compound	space group	system	method	result	experiment
zincblende indium monophosphide	-	(110) face, 10.5-Å-thick slab	MACE-MPA-0+D3(BJ) (machine-learned potential)	surface energy 0.78 J/m2	surface energy 0.86 J/m² (single crystal, (110) face, indentation bend fracture)
GeSb2SeTe3	#160	-	rev-vdW-DF2	lattice constant a 4.224 Å; lattice constant c 40.42 Å; density 6.203 g/cm³; mean distance to the nearest neighbour 2.936 Å; mean spacing of the layers 13.47 Å	-
In2AlAsSb2	#156	tin incorporated on the indium sublattice (next to 1 As and 3 Sb), site fraction 1/8	DFT-PBE	lattice constant a 4.510 Å; lattice constant c 11.04 Å; mean distance from the doped site to its 4 nearest neighbours 2.818 Å; change in volume per atom 1.057 %	-
AgSn2	Fm-3m	-	DFT-PBE	formation energy 0.04 eV/atom	-
zincblende aluminium arsenide	#216	(110) face, 8.1-Å-thick slab	DFT-PBE	ionization potential 5.36 eV	AlAs (F-43m): ionisation energy 6 eV
Li2ZnCdP2	#115	-	DFT (LDA)	volume 16.2 Å³/atom	-
GeSi3	C2/m	(100) surface, 12.7 Å film, hydrogen-capped	DFT-PBEsol	electron affinity 3.89 eV	-
Mo4GaS8	F-43m	(001) surface, 9.7 Å film	DFT-PBEsol	work function 5.02 eV	-